At the r²SCAN level, hexagonal BaVS₃ (P6₃/mmc, hexagonal) shows a formation energy per atom of -1.63 eV atom⁻¹.